Simulation summary

When a Ta atom (in Cl4Ta; bonded to 4 Cl, and to 2 O of the surface) of reacted TaCl5 (split into Cl4Ta (on Ga and O) and Cl (on Ga)) on bare β-Ga2O3(010) (coverage 0.73 per nm²) is calculated with r2SCAN+rVV10 (remark: the surface is metastable, as it has a lower form; other products may be lower), the length of the shortest tantalum–chlorine bond is 2.34 Å, the maximum bond distance r_max(Ta–Cl) is 2.71 Å, the minimum adsorbate–substrate bond length d(Ta–O) is 1.83 Å, the distance from Ta to the farthest surface O atom bonded to it is 1.85 Å and the vertical offset Δz from the highest non-H atom of the pre-adsorption surface is 1.6 Å.